the N2⁺ + Ag⁻ ion-pair channel in gas-phase electron–Ag(N2) collisions was studied in CCSD(T)//ωB97X-D3(BJ) (remark: not checked against measurements), where its thermochemical threshold energy at 0 K equals 14.27 eV.
an isolated neutral He–Ba atom pair (b = 0 trajectory on the lowest electronic state found, as a function of relative translational energy) was studied in scalar-relativistic Hartree-Fock (remark: not checked against measurements), where its distance of closest approach (at 1 eV) equals 2.146 Å, its distance of closest approach (at 3 eV) equals 1.761 Å, its distance of closest approach (at 10 eV) equals 1.382 Å, its distance of closest approach (at 30 eV) equals 1.035 Å, its distance of closest approach (at 100 eV) equals 0.724 Å and its distance of closest approach (at 300 eV) equals 0.4906 Å.
the gas-phase reaction MeCpH → cyclo[C(CH2)CHCHCHCH] + H2 (MeCpH: 1-methylcyclopentadiene) was studied in r²SCAN+rVV10//PBE0-D3(BJ) (remark: not checked against measurements), where its reaction enthalpy at 298 K equals 121.7 kJ/mol.
Si substituting for Al at the (111) superlattice intrinsic stacking fault (SISF) in ScAl3 in #221 (fault vector 1/3[-1-12]) was studied in PBEsol on r²SCAN geometries (remark: not checked against measurements), where its segregation energy (on the site nearest the fault plane, negative if bound) equals -0.090 eV.